At the TPSS level, δ-lithium aluminium oxide shows an electron effective mass of 0.43 m_0.